Simulation summary

crystal, symmetry, case, observed, functional, remark, result
Sc2AlSe, Cmcm, -, -, r2SCAN meta-GGA, -, bulk modulus 80 GPa
CrIn3O6, "R-3, #148", -, -, r2SCAN meta-GGA, -, volume 12 Å³ per atom
Al3As4In(210), "P-43m, #215", -, -, r²SCAN+rVV10, -, surface energy per unit area 1.1 J m⁻²
F2O, "Pnma, #62", -, -, "derived from HSE06, and from the study of self-trapping (r²SCAN+rVV10, with the carrier's self-interaction removed), with any spin-orbit correction", -, computed Eg (incl. any SOC shift) − STH level depth 4.62 eV
double perovskite Ba2NbO6Sc, -, -, -, G0W0@r²SCAN, -, computed smallest vertical QP gap minus fundamental QP gap (G₀W₀ without e–h interaction) 0.00 eV
Nb6RuZn, Pm-3, (312) surface, -, r2SCAN meta-GGA, -, E_vac − EF 3.9 eV
BaSn2(10-11), "P-3m1, #164", -, -, r²SCAN+rVV10, -, E_vac − EF 3.5 eV
Li2SrP2, I4/mmm, -, -, "an optimally tuned hybrid (PBE-based, with a spin-orbit correction)", -, computed difference between the minimum direct gap and the fundamental gap with the optimally tuned hybrid functional 0.76 eV
Mg3Pd3Zn2, "R3m, #160", -, -, r2SCAN meta-GGA, -, density ρ 7.02 g/cm^3; energy relative to competing phases 53 meV per atom; E_coh 3.08 eV per atom; density of states at the Fermi energy 0.35 per eV per atom
F6Hg3O2Si, "P-3m1, #164", -, -, HSE06+D3, -, computed bandgap energy 3.7 eV
half-Heusler AsIrZr, "F-43m, #216", -, -, r²SCANh, -, magnetic moment per atom 0.0 μ_B/atom
Hg2P4SiSn, "I-4, #82", -, -, r²SCAN+rVV10, -, volume 23 Å³ per atom
La6N2Pb3, "I4/mmm, #139", -, -, r2SCAN meta-GGA, -, ΔEf -1.1 eV per atom
YNi4In6, I-42m, -, -, r2SCAN meta-GGA, -, ΔEf -0.3 eV per atom
Fe6Ga6Mn, "R-3m, #166", -, -, r2SCAN meta-GGA, -, volume 14 Å³ per atom
BC7Ti8, "P4_332, #212", no spin, -, r2SCAN meta-GGA, -, ΔEf -0.9 eV per atom
AlFO4S, "P-1, #2", -, -, r²SCAN+rVV10, -, electron density-of-states effective mass 0.53 m₀; valence-band DOS effective mass 11.35 m₀; smallest splitting between the lowest and next conduction bands near the conduction band minimum 1.75 eV; smallest principal value of the conduction-band effective mass tensor 0.50 m₀; maximum directional electron effective mass 0.58 m₀; abs(Ec↑ − Ec↓) 0.00 eV
NaSrHfNbO6, F-43m, -, -, HSE06 hybrid DFT, -, computed direct band gap 4.04 eV; computed band gap including spin-orbit coupling 3.99 eV; density ρ 6.06 g/cm^3; energy relative to competing phases 24 meV per atom
Cs, "Im-3m, #229", no spin, "Cs (Im-3m): density = 1.87 g/cm³ (given as relative density), cohesive energy = 18.7 kcal/mol", r²SCAN+rVV10, -, density ρ 1.88 g/cm^3; E_coh 0.78 eV per atom; density of states at the Fermi energy 1.203 per eV per atom
BGdNi4, "P6/mmm, #191", -, -, r2SCAN meta-GGA, -, shear modulus 82 GPa; elastic modulus (E) 212 GPa
CF3Na2O3Y, "Pbca, #61", -, -, HSE06 hybrid DFT, -, computed direct band gap 7.47 eV
S3SbSc, "P2_1/m, #11", -, -, HSE06+D3, -, volume 22 Å³ per atom
CoNb4Si(110), "P4/mcc, #124", -, -, r2SCAN meta-GGA, on the second side of (110), "Ea(N2(g) dissociative adsorption, r2SCAN) 0.00 eV"
GaN2Zr3, "P6_3/mmc, #194", -, -, r²SCANh, -, ΔEf -1.5 eV per atom
ScPtBi, F-43m, (110) surface, -, r²SCAN+rVV10, -, E_vac − EF 3.9 eV
orthorhombic Sr2Si, Pnma, -, -, r2SCAN meta-GGA, -, electronic part of the relative permittivity at the r²SCAN level 12.45
AgCuHgSe4Sn, "I-4, #82", -, -, HSE06+D3, -, computed direct band gap 0.43 eV; computed band gap including spin-orbit coupling 0.34 eV; density ρ 6.61 g/cm^3; energy relative to competing phases 18 meV per atom
O32SnZr15, "Im-3m, #229", no spin, -, r2SCAN meta-GGA, -, ΔEf -3.6 eV per atom
FeGa3, P42/mnm, interstitial C, -, r2SCAN meta-GGA, -, binding energy of a single interstitial C atom -2.70 eV; relaxation volume Ω_rel of an interstitial carbon atom 6.7 Å³; M_tot(host cell + one C atom) − M_tot(host cell) 0.00 μ_B
Fe5Ir7, "Cmmm, #65", -, -, r2SCAN meta-GGA, -, bulk modulus 263 GPa
Ni3B, Pnma, interstitial Pd, -, r2SCAN meta-GGA, "with one Ni atom pushed out of its site, with the framework broken", binding energy of a single interstitial Pd atom -2.95 eV
Hf16N16PdSc7, "Fmmm, #69", -, -, DFT (PBEsol), -, shear modulus 94 GPa; elastic modulus (E) 240 GPa